DFT results

| formula | space group | case | theory | remark | surface energy per unit area [J m⁻²] |
|---|---|---|---|---|---|
| Mg<sub>2</sub>Cd<sub>3</sub>STe<sub>4</sub> | Imm2, no. 44 | (100) surface plane, 4.5 Å thick film | PBEsol+D3(BJ) | doubtful: it includes the strain energy of another functional's geometry | 0.50 |
| NiAgBi<sub>2</sub> | P-3m1, no. 164 | (11-20) surface plane, 12.9 Å thick film | GGA-PBEsol | - | 0.76 |
| Zr<sub>2</sub>In | C2/m, no. 12 | (001) surface plane, 13.8 Å thick film | r²SCAN+rVV10 | - | 1.73 |
| PtNi<sub>2</sub>Cu<sub>3</sub> | P-6m2, no. 187 | (11-20) surface plane, 6.4 Å thick film | EAM (force field) | - | 2.05 |